Simulation summary

Within PBE+D3(BJ), CuGaSSe in Aem2 (remark: doubtful: it includes the strain energy of another functional's geometry) is found to have an energy relative to the I212121 order of 32.86 meV/atom. Within PET-OMAD-S (machine-learned potential), GaAgSSe in P1, no. 1 (P1 order with 67% unlike pairs) is found to have an energy relative to the I212121 order of -1.405 meV/atom.